formula  symmetry  functional  volume [Å³/atom]
SrAlGe  #187  r2SCAN meta-GGA  25